First-principles data

1. Cd$_2$Si$_2$AsP$_3$ (space group C2, no. 5): strained cells' stresses (r2SCAN) longitudinal elastic constant c$_l$ (input to AMSET) 133 GPa
2. ordered Mg$_{0.25}$Hg$_{0.75}$S (space group I-42m, no. 121), temperature: 900, bands: hse06, carriers: holes, doping: 19: strained cells' stresses (r2SCAN+rVV10) longitudinal elastic constant c$_l$ (input to AMSET) 81 GPa